Simulation summary

Calculations on chlorine substituting for boron in potassium hexaboride (KB6) (space group Pm-3m) (1 in every 24 substituted) with r²SCAN yield a DOS within ~0.4 eV of EF of 0.086 states/eV per atom.
With GGA-PBEsol, we obtain for Ni4Pd2InSn (space group Amm2) a DOS within ~0.4 eV of EF of 1.012 states/eV per atom and an alloy formation enthalpy from the P-6m2 parent compounds Ni6InSn and Pd6InSn of 30.00 meV atom⁻¹.
Calculations on Bi substituting for Te (site 1 of 2) in SnPtS3Te (space group Cm) (1 in 4) with LDA yield a DOS within ~0.4 eV of EF of 0.254 states/eV per atom.
Calculations on Sb3Sc10Sn3 (space group P-62m) with r²SCAN-L yield a DOS within ~0.4 eV of EF of 0.821 states/eV per atom.
With r²SCAN, we obtain for platinum substituting for palladium (site 4 of 4) in Co7Ni3Pd4 (space group P3m1) (8.33% Pt-doped) a DOS within ~0.4 eV of EF of 0.895 states/eV per atom, a spin polarization around the Fermi energy of -62.62 % and a max. atomic spin moment ms of 2.060 μB.
Calculations on a neutral Zr vacancy (17-fold site) in Zr5Pb3P (space group P63/mcm) (36-atom cell) with BEEF-vdW yield a DOS within ~0.4 eV of EF of 0.603 states/eV per atom.
Calculations on tungsten substituting for tin in RuSn2 (space group I4/mcm) (1 in every 16 substituted) with optB88-vdW yield a DOS within ~0.4 eV of EF of 0.596 states/eV per atom.
With r²SCAN+SOC, we obtain for mercury substituting for aluminum (next to 6 Al, 3 Ta and 3 Ti) in Al2C3Ta2Ti3 (space group R3m) (1 in every 8 substituted) a DOS within ~0.4 eV of EF of 0.337 states/eV per atom.
Calculations on Bi substituting for Te in NbMoSe3Te (space group P-3m1) (1 in 6) with rVV10 yield a DOS within ~0.4 eV of EF of 0.473 states/eV per atom.
With BEEF-vdW, we obtain for CaGa8Ni4 (space group C2/m) a DOS within ~0.4 eV of EF of 0.370 states/eV per atom.
With GGA-PBEsol, we obtain for Co2NiCuAl4 (space group Amm2) a DOS within ~0.4 eV of EF of 0.499 states/eV per atom.
With HSE12s, we obtain for neutral yttrium on the molybdenum site in C3MoY3 (space group Cmcm) (28-atom simulation cell) a DOS within ~0.4 eV of EF of 0.287 states/eV per atom.
Calculations on tellurium substituting for sulfur in NiAs-type niobium monosulfide (space group P6_3/mmc) (1 in every 18 substituted) with rev-vdW-DF2 yield a DOS within ~0.4 eV of EF of 0.636 states/eV per atom.
Calculations on a neutral missing lanthanum atom in LaRhSi2 (space group P2_1/m) (32-atom simulation cell) with r²SCAN+rVV10 yield a DOS within ~0.4 eV of EF of 0.454 states/eV per atom.
With r²SCAN, we obtain for neutral magnesium on the copper site (site 3 of 3) in Cu3IrMg4 (space group P4/mmm) (32-atom simulation cell) a DOS within ~0.4 eV of EF of 0.360 states/eV per atom.
Calculations on Cd substituting for Cu in BaLaCuO4 (space group I4mm) (1 in 5) with HISS (remark: doubtful: the average over energy may be far from the value at the Fermi level itself, and can even change the other way) yield a DOS within ~0.4 eV of EF of 0.161 states/eV per atom.
Calculations on Sb substituting for S (site 7 of 7) in Nb2W2S7Se (space group P3m1) (14.3% Sb) with WC yield a DOS within ~0.4 eV of EF of 0.322 states/eV per atom.
Calculations on Cu2MgY (space group Fm-3m) with HSE (remark: doubtful: the k-mesh, or the interpolation on it, may be too coarse) yield a DOS within ~0.4 eV of EF of 0.623 states/eV per atom.
Calculations on Y8P3Se4S (space group R-3m) with r²SCAN+SOC yield a DOS within ~0.4 eV of EF of 0.335 states/eV per atom.
Calculations on scandium substituting for aluminum in tetragonal AlPt3 (space group P4/mbm) (1 in every 8 substituted) with mBEEF yield a DOS within ~0.4 eV of EF of 0.543 states/eV per atom.
With HSEsol, we obtain for neutral vanadium on the tungsten site in Cr2VW (space group P4/mmm) (32-atom simulation cell) a DOS within ~0.4 eV of EF of 0.514 states/eV per atom.
With optB88-vdW, we obtain for Ca2Cu3Ga4Zn (space group P-4m2) a DOS within ~0.4 eV of EF of 0.428 states/eV per atom.
Calculations on NbPdSi (space group Pnma) with vdW-DF2 yield a DOS within ~0.4 eV of EF of 0.570 states/eV per atom.
With HSE, we obtain for Fe substituting for Pt (5-fold site) in CaPt2GaSi (space group Cmme) (1 in 12) a DOS within ~0.4 eV of EF of 0.425 states/eV per atom, a spin polarization around the Fermi energy of -0.77 %, a M_tot per cell of 3.356 μB and a max. atomic spin moment ms of 3.013 μB.